Simulation summary

r²SCAN gives Au3Cu2V (space group P4/mmm, tetragonal) a d_NN(Cu–Au) of 2.66 angstrom and a d_NN(V–Au) of 2.79 angstrom.